crystal	symmetry	theory	absorption of a small sphere in water (400 to 700 nm) [μm²/μm³]	absorption of a small sphere in water (700 to 1350 nm) [μm²/μm³]
Ga2Pd4HfSc	P-6m2	DFT (r2SCAN)	17	6.9
La6TeSe2S3	C2/m	r²SCAN+rVV10	32	13
ZnAg2LiCl6	P1	DFT (r2SCAN)	7.4	5.4
Pd4Pt3	C2/m	DFT (r2SCAN)	13	2.3
Rh2MgY6	Immm	DFT (r2SCAN)	19	5.6
RhMnCrSi	F-43m	DFT (r2SCAN)	8.3	3.1
Sn2Pd21P6	Fm-3m	DFT (r2SCAN)	19	4.8
Al2In2Sr3	Immm	DFT (r2SCAN)	23	7.3
In3Ba	P6_3/mmc	DFT (r2SCAN)	16	4.7
AuCuSi	Fmmm	DFT (r2SCAN)	14	3.9
La3SbTe2	P-3m1	r²SCAN+rVV10	12	19
La2Pd3Ag6	P-62m	DFT (r2SCAN)	21	6.4
InCuNiHf	F-43m	DFT (r2SCAN)	15	5.2
Cd3Au	P6_3cm	DFT (r2SCAN)	7.5	3.7
Ga3InPd4La2	P-4m2	DFT (r2SCAN)	29	4.9
Pt4BaSi4	I4/m	DFT (r2SCAN)	8.6	5.1
Ta5Ga2Sn	Fmmm	DFT (r2SCAN)	12	4.8
NbHf4C5	R-3m	DFT (r2SCAN)	14	8.2
Zn2CuPt2Ti2Mg	P-4m2	DFT (r2SCAN)	15	2.7
YPt2B2	C2/c	DFT (r2SCAN)	17	6.7
GaZnMgCa	F-43m	DFT (r2SCAN)	20	2.7
AlGaHf2	Amm2	DFT (r2SCAN)	15	6.5
PtTaTi2N	P4/mmm	DFT (r2SCAN)	16	4.9
GaAg3Sc4	R-3m	DFT (r2SCAN)	22	11